DFT results

| Formula | Space group | Functional | G [GPa] | Elastic modulus [GPa] |
|---|---|---|---|---|
| Pt3Te2 | R-3m, no. 166 | r²SCAN+rVV10 | 16 | 45 |
| Mo2Sb2O11 | R32, no. 155 | r²SCAN+rVV10 | 28 | 67 |
| NiYGe | Pnma, no. 62 | GGA-PBEsol | 64 | 162 |
| InCo2Sc2 | P4/mbm, no. 127 | r²SCAN | 44 | 113 |
| Zn2Ni3Tm6 | I4/mmm, no. 139 | r²SCAN | 39 | 99 |
| PbTi2O6 | C2/m | r²SCAN | 65 | 173 |
| CaSi7N10 | Pc, no. 7 | r²SCAN | 96 | 242 |
| FeCr7Ti2As6S2 | P-1, no. 2 | GGA-PBEsol | 92 | 227 |
| Bi2Ga6Ir4Rh4Ba | P4/mmm, no. 123 | r²SCAN | 51 | 133 |
| Au3Tm | I4/mmm, no. 139 | DFT-LDA | 36 | 99 |
| Sn8Ni3 | P4/mmm, no. 123 | r²SCAN | 34 | 90 |
| Sc4V6C9 | Cm | r²SCAN | 155 | 374 |
| ZnIn6Al2SnN10 | P1 | r²SCAN | 69 | 181 |
| Na4Si3B3O12Br | P-43n, no. 218 | r²SCAN+rVV10 | 48 | 124 |
| Sn2Pd3Ge | P21/c, no. 14 | r²SCAN | 41 | 111 |
| BaCsHO | F-43m, no. 216 | r²SCAN | 14 | 35 |
| Co3AsO8 | C2/m, no. 12 | r²SCAN+U | 82 | 202 |
| TaTbPr2N4 | C2/c, no. 15 | GGA-PBEsol | 116 | 286 |
| Zn2HgSi3As6 | I212121, no. 24 | r²SCAN | 43 | 109 |
| Mg2SbN3 | C2/c, no. 15 | r²SCAN | 145 | 338 |
| AlNi2Si | P63/mmc, no. 194 | r²SCAN | 97 | 247 |
| Hf18C12Te5 | P-62m, no. 189 | r²SCAN | 108 | 266 |
| eta-Mn3N2 | I4/mmm | r²SCAN | 93 | 229 |
| Ti9N7 | C2/m, no. 12 | r²SCAN | 139 | 350 |